Calculated properties

NaNiTiS4 in Cm, at 2.5 GPa | MACE-MPA-0 (machine-learned potential) (remark: without LO-TO splitting) | highest Γ-point phonon frequency: 369 cm⁻¹